First-principles data

Calculations on a Zn atom (in HOZn; bonded to O, and to 2 O of the surface) of the adsorbed product of the step O-ZnMe* + H2O → O-Zn(OH)* + CH4 (earlier: ZnMe2 binds at O-H and loses Me as CH4) on hydroxyl-terminated wurtzite ZnO(0001) with bridging OH at a surface density of 5.6 nm⁻² (coverage 0.92 per nm²) with r²SCAN ΔSCF on r²SCAN+rVV10 geometries (remark: not checked against measurements; the slab has an unscreened polarization field; the product may have lower forms) yield a core-level Zn 2p3/2 binding-energy shift (relative to Zn bonded to 2 C in gaseous ZnMe2) of -3.55 eV, an initial-state part of the Zn 2p3/2 shift (relative to Zn bonded to 2 C in gaseous ZnMe2) of -2.37 eV and a final-state (screening) part of the Zn 2p3/2 shift (relative to Zn bonded to 2 C in gaseous ZnMe2) of -1.18 eV.